Simulation summary

Q: What does HSE06 give for GaScGeSiO7 [P1] (remark: doubtful: it includes the strain energy of another functional's geometry)?
A: The formation energy referenced to the Cm phases of Sc2GeSiO7 and Ga2GeSiO7 is 6.766 meV/atom.